First-principles data

Formula; Space group; Method; Lattice parameter a [Å]; Unit cell dimension c [Å]
Mg3Rh3Ge; R-3m; r²SCAN; 8.457; 5.410